At the HSE06 level, Cl on O's site next to Zn on Ga's site in beta-Ga2O3 in C2/m (charge +1, spin 1/2, on the Ga site with 4 O at a mean 1.84 Å and the O site with 3 Ga at a mean 1.91 Å, about C1 symmetry, nucleus: Cl with 1 Zn at 2.31 Å and 2 Ga at 2.35 to 2.37 Å, part of the defect, 3.18 Å from the atom with the most spin) shows a ³⁵Cl quadrupole coupling constant of 13.5 MHz, an asymmetry parameter η of 0.39, a ∫(ρ↑ − ρ↓) dV over the atom's Voronoi cell of 0.004 electrons and a l = 1 component of the spin population in the atom's PAW sphere of 0.004 electrons.